{"compound": "Ga5AlN6", "space_group": "P3m1", "system": "-0.5% uniaxial strain along [11-20]", "method": "PBEsol", "conduction-band effective mass [m₀]": 0.20}
{"compound": "Ca2ZrPbO6", "space_group": "Fm-3m", "method": "PBE", "remark": "doubtful", "conduction-band effective mass [m₀]": 0.38}
{"compound": "HfZrGeO6", "space_group": "P3m1", "method": "PBE", "remark": "doubtful", "conduction-band effective mass [m₀]": 1.00}
{"compound": "fluorite TiO2", "method": "LDA", "conduction-band effective mass [m₀]": 0.62, "measured": "TiO2 (anatase, I41/amd): electron mass 1 m_e (approximate)"}
{"compound": "Sn3GeO8", "space_group": "P2", "method": "mBJ", "conduction-band effective mass [m₀]": 0.27}
{"compound": "LiNa3O2", "space_group": "R-3m", "method": "PBEsol", "conduction-band effective mass [m₀]": 0.33}
{"compound": "Ag2GaAlO4", "space_group": "P-3m1", "method": "PBEsol", "conduction-band effective mass [m₀]": 0.40}
{"compound": "MgCdSiGeO6", "space_group": "R3", "method": "PBEsol", "conduction-band effective mass [m₀]": 0.30}
{"compound": "Ca2BiTaO6", "space_group": "I4/m", "method": "PBE", "conduction-band effective mass [m₀]": 0.65}
{"compound": "Pb3In2O6", "space_group": "I4/mmm", "method": "AM05", "remark": "doubtful", "conduction-band effective mass [m₀]": 0.62}
{"compound": "MgCdSn2O6", "space_group": "R3", "method": "PBE+D3(BJ)", "conduction-band effective mass [m₀]": 0.21}
{"compound": "SrCaTi2O6", "space_group": "Cmcm", "system": "biaxial ε∥ = -1%, (001) plane", "method": "PW91", "remark": "doubtful", "conduction-band effective mass [m₀]": 0.68}
{"compound": "Ge4SSe3", "space_group": "Pm", "system": "2 GPa", "method": "LDA", "conduction-band effective mass [m₀]": 0.18}
{"compound": "GeSiO4", "space_group": "Cmmm", "method": "r2SCAN", "conduction-band effective mass [m₀]": 0.37}
{"compound": "Ge3SiO8", "space_group": "P2/m", "system": "biaxial ε∥ = -1%, (100) plane", "method": "PBE", "conduction-band effective mass [m₀]": 0.27}
{"compound": "SiC", "space_group": "P-6m2", "system": "uniaxial strain ∥ [1-100]: +1%", "method": "PBEsol", "conduction-band effective mass [m₀]": 0.39, "measured": "unstrained SiC (alpha, wurtzite, P63mc): electron mass 0.6 m_e (300 K)"}
{"compound": "BaPbTi2O6", "space_group": "Pmm2", "system": "+3% biaxial strain in the (100) plane", "method": "r2SCAN", "remark": "doubtful: it relaxed to a cell whose proportions differ from the given one's by over 8%", "conduction-band effective mass [m₀]": 0.83}
{"compound": "SnSi6C7", "space_group": "R3m", "system": "uniaxial strain ∥ [0001]: -1.5%", "method": "PBEsol+D3", "conduction-band effective mass [m₀]": 0.39}
{"compound": "HfZr2TiO8", "space_group": "C222", "method": "r2SCAN", "conduction-band effective mass [m₀]": 0.94}
{"compound": "ZrSi2O6", "space_group": "C222", "system": "under biaxial strain of +4.5% in the (001) plane, other dimensions fixed", "method": "PBE", "conduction-band effective mass [m₀]": 0.86}
{"compound": "In2GaAlN4", "space_group": "R3m", "method": "PBEsol", "conduction-band effective mass [m₀]": 0.07}
{"compound": "Li4BaN2", "space_group": "I41/amd", "system": "+1% biaxial strain in the (110) plane", "method": "PBE+D3(BJ)", "conduction-band effective mass [m₀]": 0.29}
{"compound": "GaS", "system": "nanosheet", "method": "LDA", "conduction-band effective mass [m₀]": 0.20}
{"compound": "GeSi2O6", "space_group": "C2", "system": "uniaxial strain ∥ [001]: +1.5%", "method": "PBEsol", "conduction-band effective mass [m₀]": 0.54}
{"compound": "MgCaO2", "space_group": "R-3m", "method": "PBEsol", "remark": "doubtful", "conduction-band effective mass [m₀]": 0.69}
{"compound": "CsZnCl3", "space_group": "R-3m", "method": "PW91", "conduction-band effective mass [m₀]": 0.47}
{"compound": "Mg3ZnO4", "space_group": "Pm-3m", "method": "PBEsol", "conduction-band effective mass [m₀]": 0.27}
{"compound": "AgBi2S3Br", "space_group": "P2_1/m", "system": "uniaxial strain ∥ [100]: +1.2%", "method": "PBEsol", "conduction-band effective mass [m₀]": 0.28}
{"compound": "IrNbS", "space_group": "Pmn2_1", "method": "r2SCAN", "conduction-band effective mass [m₀]": 0.60}
{"compound": "Sr2AlTaO6", "space_group": "P4/mmm", "system": "with the lattice vectors of Sr2ScTaO6", "method": "PBEsol", "remark": "doubtful", "conduction-band effective mass [m₀]": 0.42}
{"compound": "ScTaO4", "space_group": "Pc", "system": "12 GPa", "method": "PBEsol", "conduction-band effective mass [m₀]": 1.56}
{"compound": "Zn6CN2Te", "space_group": "Pmn2_1", "method": "PBE", "conduction-band effective mass [m₀]": 0.13}